ωB97X-D3(BJ) run on gaseous PtS2⁺, quartet, rearranged, cation of: platinum disulfide (remark: a ground state's spin is unsure) finished: E_ZPE = 0.066 eV
ωB97X-D3(BJ) run on gaseous AlMeBr⁻, singlet, anion of: bromo(methyl)aluminium finished: E_ZPE = 0.953 eV, lowest vibrational frequency in the harmonic approximation = 108 cm⁻¹, highest harmonic vibrational frequency = 3076 cm⁻¹
ωB97X-D3(BJ) run on gaseous SiF(NH3), name: amminefluorosilicon finished: E_ZPE = 1.107 eV, lowest vibrational frequency in the harmonic approximation = 58 cm⁻¹, highest harmonic vibrational frequency = 3614 cm⁻¹
ωB97X-D3(BJ) run on gaseous MnCp(NH2), name: amido(cyclopentadienyl)manganese finished: E_ZPE = 2.918 eV
ωB97X-D3(BJ) run on gaseous BBr2I⁻, doublet, anion of: dibromoiodoborane finished: E_ZPE = 0.126 eV
ωB97X-D3(BJ) run on gaseous Zn(allyl), name: (allyl)zinc finished: E_ZPE = 1.875 eV
ωB97X-D3(BJ) run on gaseous Pt(PF3), name: (trifluorophosphine)platinum finished: E_ZPE = 0.295 eV, lowest vibrational frequency in the harmonic approximation = 204 cm⁻¹, highest harmonic vibrational frequency = 933 cm⁻¹
ωB97X-D3(BJ) run on gaseous IrH(CO)2⁻, doublet, anion of: dicarbonylhydridoiridium finished: E_ZPE = 0.602 eV, lowest vibrational frequency in the harmonic approximation = 84 cm⁻¹, highest harmonic vibrational frequency = 2018 cm⁻¹
ωB97X-D3(BJ) run on gaseous AlMe2(O2CH)⁻, doublet, anion of: (formato)dimethylaluminium (remark: the ion is at best metastable) finished: E_ZPE = 2.526 eV
ωB97X-D3(BJ) run on gaseous PdI2, name: palladium diiodide finished: E_ZPE = 0.035 eV
ωB97X-D3(BJ) run on gaseous SnH2(NH3)⁻, doublet, in loosely held pieces, anion of: amminedihydridotin finished: E_ZPE = 1.242 eV, lowest vibrational frequency in the harmonic approximation = 50 cm⁻¹, highest harmonic vibrational frequency = 3586 cm⁻¹
ωB97X-D3(BJ) run on gaseous GaMe3(NMe3)⁺, doublet, cation of: trimethyl(trimethylamine)gallium finished: E_ZPE = 6.277 eV
ωB97X-D3(BJ) run on gaseous Si(NCO)⁺, singlet, cation of: (isocyanato)silicon finished: E_ZPE = 0.385 eV, lowest vibrational frequency in the harmonic approximation = 118 cm⁻¹, highest harmonic vibrational frequency = 2416 cm⁻¹
ωB97X-D3(BJ) run on gaseous (CH2SiH2)2⁺, doublet, cation of: 1,3-disilacyclobutane finished: E_ZPE = 2.330 eV
ωB97X-D3(BJ) run on gaseous Zn(OH)(acac)⁻, doublet, anion of: (acetylacetonato)(hydroxo)zinc finished: E_ZPE = 3.345 eV
ωB97X-D3(BJ) run on gaseous Rh(Me-amd)(C2H4)2, name: (N,N'-dimethylacetamidinato)bis(ethylene)rhodium finished: E_ZPE = 6.587 eV
ωB97X-D3(BJ) run on gaseous Rh(O2CH)2⁻, singlet, anion of: bis(formato)rhodium finished: E_ZPE = 1.269 eV
ωB97X-D3(BJ) run on gaseous Ta(NEt)H3⁻, doublet, anion of: (ethylimido)trihydridotantalum finished: E_ZPE = 2.336 eV
ωB97X-D3(BJ) run on gaseous NbO2Cl⁻, doublet, anion of: chlorodioxoniobium finished: E_ZPE = 0.172 eV
ωB97X-D3(BJ) run on gaseous Fe(C4H6)(CO)3, name: (butadiene)tricarbonyliron finished: E_ZPE = 3.166 eV
ωB97X-D3(BJ) run on gaseous Ir(EtCp)2⁻, singlet, anion of: bis(ethylcyclopentadienyl)iridium finished: E_ZPE = 7.592 eV
ωB97X-D3(BJ) run on gaseous SiHCl2⁻, singlet, anion of: dichlorosilyl radical finished: E_ZPE = 0.277 eV
ωB97X-D3(BJ) run on gaseous SiCpCl2⁺, singlet, cation of: dichloro(cyclopentadienyl)silicon finished: E_ZPE = 2.422 eV
ωB97X-D3(BJ) run on gaseous GaCl(NEtMe)⁺, singlet, cation of: chloro(ethylmethylamido)gallium (remark: the ion is at best metastable) finished: E_ZPE = 3.055 eV